[HSE06 ΔSCF on r²SCAN geometries] tetragonal GeO2, germanium-site titanium (Ti_Ge), charge 0, atom: Ge with 6 O at 1.87 to 1.91 Å, 2.9 Å from the defect (remark: such values missed their lab check): Ge 2p core-level binding energy shift from the defect-free crystal = -0.03 eV